Simulation summary

Formula  Symmetry  System  Functional  Remark  ¹⁷O hyperfine coupling (A_xx + A_yy + A_zz)/3 [MHz]  Anisotropic part b of the ¹⁷O hyperfine interaction (A∥ = a_iso + 2b) [MHz]
theta-Al2O3  C2/m  vacancy-H pair (V_O–H_i), charge 0, spin 1/2, on the O site with 3 Al at a mean 1.79 Å, about Cs symmetry, nucleus: O with 4 Al at 1.80 to 2.01 Å, 3.43 Å from the atom with the most spin, mean of 2 alike  r2SCAN on HSE06 geometries  this charge is never the stable one; in a test radical the isotropic part was over 25% off the all-electron value  -13.5  -2.08